compound	case	method	result
the reactant complex of the gas-phase ligand exchange Ir(EtCp)(cod) + AlCl3 → Ir(cod)Cl + Al(EtCp)Cl2	singlet; cod: 1,5-cyclooctadiene	ωB97X-D3(BJ)	Mayer bond index of the additional H–Al bond joining the two reactants 0.15; sum of Hirshfeld charges on the atoms of the first reactant 0.31 e
post-reaction complex of the ligand exchange MoH₂Cl₂ + AlH₃ → MoH₃Cl + AlH₂Cl in the gas phase	triplet	ωB97X-D3(BJ)	Mayer bond index of the additional H–Al bond joining the two reactants 0.43; sum of Hirshfeld charges on the atoms of the first reactant -0.12 e; spin density summed over the first reactant's atoms 1.92